With r2SCAN+rVV10, we obtain for rhombohedral hafnium vanadium selenide Hf3VSe8 in R-3m a nearest neighbours (V–Se) of 2.57 Å and a nearest neighbours (Hf–Se) of 2.65 Å.
Calculations on monoclinic lanthanum ruthenium silicide La2Ru2Si in C2/c with r2SCAN meta-GGA yield a states at the Fermi level per eV per atom of its element (La 5d) of 0.48, a states at the Fermi level per eV per atom of its element (La 4f) of 0.062, a states at the Fermi level per eV per atom of its element (Ru 4d) of 0.58 and a states at the Fermi level per eV per atom of its element (Si 3p) of 0.43.
With r2SCAN meta-GGA, we obtain for rhombohedral terbium cobalt boride TbCo12B6 in R-3m a states at the Fermi level per eV per atom of its element (Tb 5d) of 0.27, a states at the Fermi level per eV per atom of its element (Co 3d) of 0.74 and a states at the Fermi level per eV per atom of its element (B 2p) of 0.16.
Calculations on cubic rubidium lead uranium oxide Rb2PbUO6 in Fm-3m with HSE06 hybrid DFT yield a computed least direct gap of 2.91 eV, a computed band gap with spin-orbit coupling of 2.60 eV and a computed least direct gap with spin-orbit coupling of 2.60 eV.
Calculations on monoclinic sodium strontium protactinium sulfide Na2Sr3PaS6 in C2/m with r2SCAN+rVV10 yield an electron mass (along b) of 0.64 m_e, an electron mass (at 3° from the normal to the bc plane) of 1.2 m_e and an electron mass (at 3° from c) of 1.6 m_e.
Calculations on BaIn2ThCl8 in Pmmm with r2SCAN+rVV10 yield a mean Bader charge (Ba) of 1.62 e, a mean Bader charge (In) of 0.84 e, a mean Bader charge (Th) of 2.64 e and a mean Bader charge (Cl) of -0.74 e.
Calculations on monoclinic cesium rubidium copper sulfide CsRbCu2S2 in P21/m with r2SCAN+rVV10 yield an elastic constant (C44) of 10.7 GPa, an elastic constant (C55) of 5.9 GPa, an elastic constant (C66) of 5.4 GPa, an elastic constant (C15) of 5.4 GPa, an elastic constant (C25) of 1.2 GPa and an elastic constant (C35) of 0.3 GPa.
Calculations on tetragonal La-Mg-In compound La3Mg2In in P4/mmm with r2SCAN meta-GGA yield a field gradient Vzz (Mg) of 0.33 ×10²¹ V/m², a field gradient's asymmetry (Mg) of 0.00, a quadrupole coupling size (Mg) of 1.59 MHz, a highest NQR line (Mg) of 0.476 MHz, a field gradient Vzz (In) of -8.11 ×10²¹ V/m² and a field gradient's asymmetry (In) of 0.00.
Calculations on FeNbMo2Se8 in Pmm2 with r2SCAN+rVV10 yield a mean Bader charge (Fe) of 0.68 e, a mean Bader charge (Nb) of 1.57 e, a mean Bader charge (Mo) of 1.07 e and a mean Bader charge (Se) of -0.55 e.
Calculations on monoclinic AsO4Sb in P21/m with r2SCAN + SOC yield a valence spin splitting of 0.00 meV, a valence spin splitting coefficient α of 0.00 eV Å, a conduction spin splitting of 0.00 meV and a conduction spin splitting coefficient α of 0.00 eV Å.
Calculations on orthorhombic Ru-Pt-Ga compound Ru2PtGa3 in Cmmm with r2SCAN meta-GGA yield a colour CIELAB (L*) of 74, a colour CIELAB (a*) of -2, a colour CIELAB (b*) of 3 and a colour CIELAB (C*) of 3.
Calculations on MnCo3 in Immm with r2SCAN meta-GGA yield a mean Bader basin volume (Mn) of 10.8 Å³ and a mean Bader basin volume (Co) of 11.8 Å³.